Calculated properties

r2SCAN meta-GGA run on ScHf₃O₂S₂ in P3m1, no. 156, keeping the ScHf₃C₂S₂ lattice finished: mean distance to the closest neighbouring atom = 2.379 Å, mean O-site bond distance (CN = 6) = 2.314 Å
HSE06 hybrid DFT run on Ag₂ZnSiO₄ in Pc, no. 7, under uniaxial strain of +1% in the [001] direction, other dimensions fixed finished: mean distance to the closest neighbouring atom = 1.860 Å, shortest O–neighbor distance in the first coordination shell = 1.635 Å, d_max from O to its first coordination shell = 1.644 Å
r2SCAN meta-GGA run on TiMoN₂ in Amm2, no. 38, keeping the WMoN₂ lattice finished: mean distance to the closest neighbouring atom = 2.160 Å, mean Ti-site bond distance (CN = 6) = 2.200 Å
r2SCAN meta-GGA run on Zr₂VC₂N in I4/mmm, no. 139, keeping the Zr₂TaC₂N lattice finished: mean distance to the closest neighbouring atom = 2.167 Å, mean V-site bond distance (CN = 6) = 2.253 Å
r2SCAN meta-GGA run on BeZn4Se3Te2 in Imm2, -1.5% uniaxial strain along [010], other dimensions held finished: mean distance to the closest neighbouring atom = 2.454 Å, shortest Zn–neighbor distance in the first coordination shell = 2.448 Å, d_max from Zn to its first coordination shell = 2.596 Å
r2SCAN meta-GGA run on FrKBr2 in R-3m, on the lattice of FrKCl2 finished: mean distance to the closest neighbouring atom = 3.279 Å, mean Br-site bond distance (CN = 6) = 3.367 Å
r2SCAN meta-GGA run on copper germanium sulfide in P31m, no. 157, keeping the Cu₂GeSe₃ lattice finished: mean distance to the closest neighbouring atom = 2.300 Å, mean S-site bond distance (CN = 4) = 2.438 Å
r2SCAN meta-GGA run on ZrIr2As2 in I4/mmm, on the lattice of ZrCo2As2 finished: mean distance to the closest neighbouring atom = 2.405 Å, mean Ir-site bond distance (CN = 4) = 2.358 Å
r2SCAN meta-GGA run on LaCuAlSi2 in I4mm, on the lattice of LaPtAlSi2 finished: mean distance to the closest neighbouring atom = 2.629 Å, mean Cu-site bond distance (CN = 5) = 2.461 Å
r2SCAN meta-GGA run on alpha-TiAu, under uniaxial strain of +2.4% in the [001] direction, other dimensions fixed finished: mean distance to the closest neighbouring atom = 2.734 Å, shortest Ti–neighbor distance in the first coordination shell = 2.734 Å, d_max from Ti to its first coordination shell = 3.325 Å
r2SCAN meta-GGA run on LaBiO₂Se in I4mm, no. 107, keeping the LaBiO₂Te lattice finished: mean distance to the closest neighbouring atom = 2.532 Å, mean Se-site bond distance (CN = 22) = 3.806 Å
DFT (PBEsol) run on MgCd₂O₃ in Immm, no. 71, keeping the MgZn₂O₃ lattice finished: mean distance to the closest neighbouring atom = 2.061 Å, mean Cd-site bond distance (CN = 6) = 2.183 Å
r2SCAN meta-GGA run on InGaAlAs₃ in Imm2, no. 44, keeping the InGaAlP₃ lattice finished: mean distance to the closest neighbouring atom = 2.404 Å, mean As-site bond distance (CN = 4) = 2.431 Å
HSE06 hybrid DFT run on Ti2Ni2GeSi in R3m, on the lattice of Ti2Pt2GeSi finished: mean distance to the closest neighbouring atom = 2.527 Å, mean Ni-site bond distance (CN = 8) = 2.550 Å
r2SCAN meta-GGA run on AuGeAs in R3m, no. 160, keeping the AuSiAs lattice finished: mean distance to the closest neighbouring atom = 2.373 Å, mean Ge-site bond distance (CN = 4) = 2.382 Å
HSE06 hybrid DFT run on ordered Cd₀.₆Zn₀.₄Te in R3m, no. 160, under uniaxial strain of +3% in the [112̄0] direction, other dimensions fixed finished: mean distance to the closest neighbouring atom = 2.759 Å, shortest Te–neighbor distance in the first coordination shell = 2.676 Å, d_max from Te to its first coordination shell = 2.853 Å
r2SCAN meta-GGA run on Hf₂VAu in P4/mmm, no. 123, keeping the Ti₂VAu lattice finished: mean distance to the closest neighbouring atom = 2.710 Å, mean Hf-site bond distance (CN = 14) = 2.921 Å
r2SCAN meta-GGA run on InSb in Cmcm, +3.6% biaxial strain in the (010) plane, other dimensions held finished: mean distance to the closest neighbouring atom = 2.981 Å, shortest Sb–neighbor distance in the first coordination shell = 2.862 Å, d_max from Sb to its first coordination shell = 4.331 Å
r2SCAN meta-GGA run on TiZn₂Ga in P4/mmm, no. 123, keeping the VZn₂Ga lattice finished: mean distance to the closest neighbouring atom = 2.655 Å, mean Ti-site bond distance (CN = 12) = 2.686 Å
HSE06 hybrid DFT run on ordered Mg₀.₂Cd₀.₈O in I4/m, no. 87, biaxially strained by +2% in the (100) plane, cell otherwise fixed finished: mean distance to the closest neighbouring atom = 2.242 Å, shortest O–neighbor distance in the first coordination shell = 2.168 Å, d_max from O to its first coordination shell = 2.524 Å
r2SCAN meta-GGA run on SC16 gallium arsenide in Pa3̄, no. 205, biaxially strained by +2.25% in the (111) plane, cell otherwise fixed finished: mean distance to the closest neighbouring atom = 2.428 Å, shortest Ga–neighbor distance in the first coordination shell = 2.420 Å, d_max from Ga to its first coordination shell = 2.564 Å
r2SCAN meta-GGA run on HfHgSe2 in P3m1, on the lattice of HfHgS2 finished: mean distance to the closest neighbouring atom = 2.813 Å, mean Se-site bond distance (CN = 3) = 2.636 Å
r2SCAN meta-GGA run on CoPdCu₂N in P4/mmm, no. 123, biaxially strained by -4.5% in the (001) plane, cell otherwise fixed finished: mean distance to the closest neighbouring atom = 2.009 Å, shortest N–neighbor distance in the first coordination shell = 1.843 Å, d_max from N to its first coordination shell = 1.868 Å
r2SCAN+rVV10 run on ScInSb2Te6 in R3m, on the lattice of ScBiSb2Te6 finished: mean distance to the closest neighbouring atom = 2.970 Å, mean In-site bond distance (CN = 6) = 3.041 Å
HSE06 hybrid DFT run on Fe₂BiSbO₈ in Immm, no. 71, uniaxial [100] strain of +2.4% (remark: doubtful: two programs disagree under PBEsol) finished: mean distance to the closest neighbouring atom = 2.006 Å, shortest Fe–neighbor distance in the first coordination shell = 2.024 Å, d_max from Fe to its first coordination shell = 2.033 Å
HSE06 hybrid DFT run on NaMnSb in P4/nmm, no. 129, under uniaxial strain of -1.5% in the [100] direction, other dimensions fixed finished: mean distance to the closest neighbouring atom = 2.919 Å, shortest Mn–neighbor distance in the first coordination shell = 2.814 Å, d_max from Mn to its first coordination shell = 2.830 Å
DFT (PBEsol) run on HgMg3S2Te2 in Cm, on the lattice of HgMn3S2Te2 finished: mean distance to the closest neighbouring atom = 2.503 Å, mean distance between the Mg site and its first-shell neighbors = 2.493 Å
HSE06 hybrid DFT run on BaSnSSe in Pmm2, on the lattice of SrSnSSe finished: mean distance to the closest neighbouring atom = 2.854 Å, mean Ba-site bond distance (CN = 6) = 3.075 Å
HSE06 hybrid DFT run on KRbIn₂As₂O in Cm, no. 8, sheared by +1.5% between the [010] and [100] axes finished: mean distance to the closest neighbouring atom = 2.524 Å, shortest K–neighbor distance in the first coordination shell = 2.945 Å, d_max from K to its first coordination shell = 2.946 Å
r2SCAN meta-GGA run on ScAl5N6 in P3m1, +3% biaxial strain in the (0001) plane, other dimensions held finished: mean distance to the closest neighbouring atom = 1.930 Å, shortest Al–neighbor distance in the first coordination shell = 1.903 Å, d_max from Al to its first coordination shell = 1.963 Å
DFT (PBEsol) run on Ta2O5 in Cmmm, +1.2% shear strain between [100] and [010] finished: mean distance to the closest neighbouring atom = 1.934 Å, shortest Ta–neighbor distance in the first coordination shell = 1.903 Å, d_max from Ta to its first coordination shell = 2.194 Å
r2SCAN meta-GGA run on Ti₃C₂N in P3̄m1, no. 164, under uniaxial strain of +2.4% in the [11̄00] direction, other dimensions fixed finished: mean distance to the closest neighbouring atom = 2.143 Å, shortest N–neighbor distance in the first coordination shell = 2.168 Å, d_max from N to its first coordination shell = 2.203 Å